α-Al2O3 [R-3c], F on O's site next to La on Al's site, charge 0, spin 1/2, about C1 symmetry
functional: r2SCAN on HSE06 geometries
remark: this charge is never the stable one
total spin population on the Al atoms: 0.41 electrons
total spin population on the F atoms: 0.12 electrons
total spin population on the La atoms: 0.21 electrons
total spin population on the O atoms: 0.26 electrons

AlN, N–Sc complex (N_i–Sc_Al), charge +2, spin 1/2, about Cs symmetry
functional: DD-PBE0 on HSE06 geometries
total spin population on the Al atoms: 0.07 electrons
total spin population on the N atoms: 0.91 electrons
total spin population on the Sc atoms: 0.02 electrons

Si2N2O [Cmc2_1], F–Al complex (F_O–Al_Si), charge -1, spin 1/2, about C1 symmetry
functional: PBEsol on HSE06 geometries
remark: this charge is never the stable one
total spin population on the Al atoms: 0.12 electrons
total spin population on the F atoms: 0.15 electrons
total spin population on the N atoms: 0.23 electrons
total spin population on the O atoms: 0.04 electrons
total spin population on the Si atoms: 0.46 electrons

MgO [Fm-3m], Al on Mg's site next to B on Mg's site, charge +1, spin 1/2, about Cs symmetry
functional: HSE06 hybrid DFT
total spin population on the Al atoms: 0.00 electrons
total spin population on the B atoms: 0.66 electrons
total spin population on the Mg atoms: 0.05 electrons
total spin population on the O atoms: 0.29 electrons

hafnon (HfSiO4), N–Al complex (N_O–Al_Si), charge +1, spin 1/2, about C1 symmetry
functional: PBEsol on HSE06 geometries
remark: this charge is never the stable one
total spin population on the Al atoms: 0.00 electrons
total spin population on the Hf atoms: 0.00 electrons
total spin population on the N atoms: 0.75 electrons
total spin population on the O atoms: 0.24 electrons
total spin population on the Si atoms: 0.01 electrons